Computed values

tetragonal UNpSe5 (space group No. 105) / r2SCAN+rVV10 / maximum atomic magnetic moment μ_max 3.60 Bohr magnetons / magnetization 0.41 T / absolute DOS spin polarization at EF 71 % / energy by which FM order is favored over the best competing order 5 meV per magnetic atom